[PET-MAD-S 1.6 (machine-learned potential)] SrPbF6 (Fm-3m) (remark: without LO-TO splitting): highest Γ-point phonon frequency = 574 cm⁻¹